First-principles data

1. TiSiC2 (space group P3m1), P3m1 order with 12% unlike pairs: PBEsol energy per atom referenced to the P63mc atomic arrangement -56.63 meV per atom
2. MgZn2O3 (space group P3m1, trigonal), P3m1 order with 17% unlike pairs: MACE-MPA-0+D3(BJ) (machine-learned potential) energy per atom referenced to the P63mc atomic arrangement 0.508 meV per atom